monoclinic Sr<sub>3</sub>CaCl<sub>4</sub>Br<sub>4</sub> in Cm was studied in r²SCAN+SOC (remark: doubtful: it includes the strain energy of another functional's geometry), where its E<sub>mix</sub> (ref. SrClBr and CaClBr, both P21/m) equals 3.666 meV/atom.